Relaxed structures from a DFT study of Ni (Fm-3m); in tension along [111]

They can include metastable forms, forms that only their symmetry keeps from distorting, and reference structures, such as a clean host or a free molecule. Many lattices were held, and may come from another functional.

The crystal (Ni, net moment 0.6 μB), relaxed in PBEsol with its tensile strain held at 1% and its other strains free:
{"group": "R-3m", "cell": {"a": 2.445, "c": 6.062}, "sites": [["Ni", "3a", 0, 0, 0]]}

The crystal (Ni, net moment 0.6 μB), relaxed in PBEsol with its tensile strain held at 2.5% and its other strains free:
{"group": "R-3m", "cell": {"a": 2.437, "c": 6.152}, "sites": [["Ni", "3a", 0, 0, 0]]}

The crystal (Ni, net moment 0.6 μB), relaxed in PBEsol with its tensile strain held at 5% and its other strains free:
{"group": "R-3m", "cell": {"a": 2.427, "c": 6.302}, "sites": [["Ni", "3a", 0, 0, 0]]}

The crystal (Ni, net moment 0.6 μB), relaxed in PBEsol with its tensile strain held at 7.5% and its other strains free:
{"group": "R-3m", "cell": {"a": 2.418, "c": 6.452}, "sites": [["Ni", "3a", 0, 0, 0]]}

The crystal (Ni, net moment 0.6 μB), relaxed in PBEsol with its tensile strain held at 10% and its other strains free:
{"group": "R-3m", "cell": {"a": 2.41, "c": 6.602}, "sites": [["Ni", "3a", 0, 0, 0]]}

The crystal (Ni, net moment 0.6 μB), relaxed in PBEsol with its tensile strain held at 12.5% and its other strains free:
{"group": "R-3m", "cell": {"a": 2.403, "c": 6.752}, "sites": [["Ni", "3a", 0, 0, 0]]}

The crystal (Ni, net moment 0.6 μB), relaxed in PBEsol with its tensile strain held at 15% and its other strains free:
{"group": "R-3m", "cell": {"a": 2.396, "c": 6.902}, "sites": [["Ni", "3a", 0, 0, 0]]}

The crystal (Ni, net moment 0.6 μB), relaxed in PBEsol with its tensile strain held at 17.5% and its other strains free:
{"group": "R-3m", "cell": {"a": 2.391, "c": 7.052}, "sites": [["Ni", "3a", 0, 0, 0]]}

The crystal (Ni, net moment 0.6 μB), relaxed in PBEsol with its tensile strain held at 20% and its other strains free:
{"group": "R-3m", "cell": {"a": 2.385, "c": 7.202}, "sites": [["Ni", "3a", 0, 0, 0]]}

The crystal (Ni, net moment 0.6 μB), relaxed in PBEsol with its tensile strain held at 22.5% and its other strains free:
{"group": "R-3m", "cell": {"a": 2.381, "c": 7.353}, "sites": [["Ni", "3a", 0, 0, 0]]}

The crystal (Ni, net moment 0.7 μB), relaxed in PBEsol with its tensile strain held at 27.5% and its other strains free:
{"group": "R-3m", "cell": {"a": 2.373, "c": 7.653}, "sites": [["Ni", "3a", 0, 0, 0]]}

The crystal (Ni, net moment 0.7 μB), relaxed in PBEsol with its tensile strain held at 30% and its other strains free:
{"group": "R-3m", "cell": {"a": 2.368, "c": 7.803}, "sites": [["Ni", "3a", 0, 0, 0]]}

The crystal (Ni, net moment 0.7 μB), relaxed in PBEsol with its tensile strain held at 25% and its other strains free:
{"group": "R-3m", "cell": {"a": 2.376, "c": 7.503}, "sites": [["Ni", "3a", 0, 0, 0]]}

The crystal (Ni, net moment 0.7 μB), relaxed in r2SCAN with its tensile strain held at 1% and its other strains free:
{"group": "R-3m", "cell": {"a": 2.452, "c": 6.08}, "sites": [["Ni", "3a", 0, 0, 0]]}

The crystal (Ni, net moment 0.8 μB), relaxed in r2SCAN with its tensile strain held at 2.5% and its other strains free:
{"group": "R-3m", "cell": {"a": 2.445, "c": 6.171}, "sites": [["Ni", "3a", 0, 0, 0]]}

The crystal (Ni, net moment 0.8 μB), relaxed in r2SCAN with its tensile strain held at 5% and its other strains free:
{"group": "R-3m", "cell": {"a": 2.435, "c": 6.321}, "sites": [["Ni", "3a", 0, 0, 0]]}

The crystal (Ni, net moment 0.8 μB), relaxed in r2SCAN with its tensile strain held at 7.5% and its other strains free:
{"group": "R-3m", "cell": {"a": 2.426, "c": 6.472}, "sites": [["Ni", "3a", 0, 0, 0]]}

The crystal (Ni, net moment 0.8 μB), relaxed in r2SCAN with its tensile strain held at 10% and its other strains free:
{"group": "R-3m", "cell": {"a": 2.418, "c": 6.622}, "sites": [["Ni", "3a", 0, 0, 0]]}

The crystal (Ni, net moment 0.8 μB), relaxed in r2SCAN with its tensile strain held at 12.5% and its other strains free:
{"group": "R-3m", "cell": {"a": 2.413, "c": 6.773}, "sites": [["Ni", "3a", 0, 0, 0]]}

The crystal (Ni, net moment 0.8 μB), relaxed in r2SCAN with its tensile strain held at 15% and its other strains free:
{"group": "R-3m", "cell": {"a": 2.407, "c": 6.923}, "sites": [["Ni", "3a", 0, 0, 0]]}

The crystal (Ni, net moment 0.8 μB), relaxed in r2SCAN with its tensile strain held at 17.5% and its other strains free:
{"group": "R-3m", "cell": {"a": 2.402, "c": 7.074}, "sites": [["Ni", "3a", 0, 0, 0]]}

The crystal (Ni, net moment 0.8 μB), relaxed in r2SCAN with its tensile strain held at 20% and its other strains free:
{"group": "R-3m", "cell": {"a": 2.397, "c": 7.224}, "sites": [["Ni", "3a", 0, 0, 0]]}

The crystal (Ni, net moment 0.8 μB), relaxed in r2SCAN with its tensile strain held at 22.5% and its other strains free:
{"group": "R-3m", "cell": {"a": 2.393, "c": 7.375}, "sites": [["Ni", "3a", 0, 0, 0]]}

The crystal (Ni, net moment 0.8 μB), relaxed in r2SCAN with its tensile strain held at 27.5% and its other strains free:
{"group": "R-3m", "cell": {"a": 2.387, "c": 7.676}, "sites": [["Ni", "3a", 0, 0, 0]]}

The crystal (Ni, net moment 0.8 μB), relaxed in r2SCAN with its tensile strain held at 25% and its other strains free:
{"group": "R-3m", "cell": {"a": 2.391, "c": 7.525}, "sites": [["Ni", "3a", 0, 0, 0]]}

The crystal (Ni, net moment 0.7 μB), relaxed in RPBE with its tensile strain held at 1% and its other strains free:
{"group": "R-3m", "cell": {"a": 2.507, "c": 6.217}, "sites": [["Ni", "3a", 0, 0, 0]]}

The crystal (Ni, net moment 0.7 μB), relaxed in RPBE with its tensile strain held at 2.5% and its other strains free:
{"group": "R-3m", "cell": {"a": 2.5, "c": 6.309}, "sites": [["Ni", "3a", 0, 0, 0]]}

The crystal (Ni, net moment 0.7 μB), relaxed in RPBE with its tensile strain held at 5% and its other strains free:
{"group": "R-3m", "cell": {"a": 2.489, "c": 6.463}, "sites": [["Ni", "3a", 0, 0, 0]]}

The crystal (Ni, net moment 0.7 μB), relaxed in RPBE with its tensile strain held at 7.5% and its other strains free:
{"group": "R-3m", "cell": {"a": 2.481, "c": 6.617}, "sites": [["Ni", "3a", 0, 0, 0]]}

The crystal (Ni, net moment 0.7 μB), relaxed in RPBE with its tensile strain held at 10% and its other strains free:
{"group": "R-3m", "cell": {"a": 2.473, "c": 6.77}, "sites": [["Ni", "3a", 0, 0, 0]]}

The crystal (Ni, net moment 0.7 μB), relaxed in RPBE with its tensile strain held at 12.5% and its other strains free:
{"group": "R-3m", "cell": {"a": 2.466, "c": 6.924}, "sites": [["Ni", "3a", 0, 0, 0]]}

The crystal (Ni, net moment 0.7 μB), relaxed in RPBE with its tensile strain held at 15% and its other strains free:
{"group": "R-3m", "cell": {"a": 2.46, "c": 7.078}, "sites": [["Ni", "3a", 0, 0, 0]]}

The crystal (Ni, net moment 0.7 μB), relaxed in RPBE with its tensile strain held at 17.5% and its other strains free:
{"group": "R-3m", "cell": {"a": 2.455, "c": 7.232}, "sites": [["Ni", "3a", 0, 0, 0]]}

The crystal (Ni, net moment 0.7 μB), relaxed in RPBE with its tensile strain held at 20% and its other strains free:
{"group": "R-3m", "cell": {"a": 2.45, "c": 7.386}, "sites": [["Ni", "3a", 0, 0, 0]]}

The crystal (Ni, net moment 0.7 μB), relaxed in RPBE with its tensile strain held at 22.5% and its other strains free:
{"group": "R-3m", "cell": {"a": 2.447, "c": 7.54}, "sites": [["Ni", "3a", 0, 0, 0]]}

The crystal (Ni, net moment 0.7 μB), relaxed in RPBE with its tensile strain held at 27.5% and its other strains free:
{"group": "R-3m", "cell": {"a": 2.439, "c": 7.848}, "sites": [["Ni", "3a", 0, 0, 0]]}

The crystal (Ni, net moment 0.7 μB), relaxed in RPBE with its tensile strain held at 30% and its other strains free:
{"group": "R-3m", "cell": {"a": 2.435, "c": 8.001}, "sites": [["Ni", "3a", 0, 0, 0]]}

The crystal (Ni, net moment 0.7 μB), relaxed in RPBE with its tensile strain held at 25% and its other strains free:
{"group": "R-3m", "cell": {"a": 2.442, "c": 7.694}, "sites": [["Ni", "3a", 0, 0, 0]]}
